Calculated properties

Crystal & Space group & Case & experiment & Theory & Remark & top zone-centre optical mode [cm-1] \\
\hline
ordered PtGe$_{0.5}$Si$_{0.5}$ & No. 123 & fixed Ru$_{2}$GeSi cell & - & PET-OMat-S (machine-learned potential) & without LO-TO splitting & 366 \\
HfNiSi & F-43m & - & - & DFT (PBE) & without LO-TO splitting & 297 \\
ordered In$_{0.5}$Al$_{0.5}$N & No. 160 & - & - & PET-OMAD-S (machine-learned potential) & without LO-TO splitting & 712 \\
tetragonal Pt$_{2}$Si & - & at 1.5 GPa & - & SevenNet-l3i5 (machine-learned potential) & doubtful: this method may have relaxed the cell to another structure than the given one; without LO-TO splitting & 286 \\
Li$_{2}$AgSn & No. 216 & - & - & DFT (PBEsol) & without LO-TO splitting & 342 \\
In2AlP2Sb & P3m1 & - & - & DFT (PBEsol) & without LO-TO splitting & 407 \\
HfCu$_{2}$In & No. 225 & - & - & PET-OMAD-S (machine-learned potential) & without LO-TO splitting & 171 \\
KTaO3 & Pm-3m & -1% biaxial strain in the (001) plane & unstrained KTaO3 (cubic perovskite, Pm-3m): highest zone-centre phonon 838 cm⁻¹ (295 K, infrared reflectance) & DFT (PBEsol) & without LO-TO splitting & 570 \\